formula	system	functional	remark	segregation energy from a substitutional site in bulk Al3Sc (negative if bound) (most stable site) [eV]
Ru substituting for Sc at the Σ5 (210)[001] symmetric tilt grain boundary in L12 Al3Sc	one solute atom per 1.12 nm²	RPBE	not checked against measurements	-0.62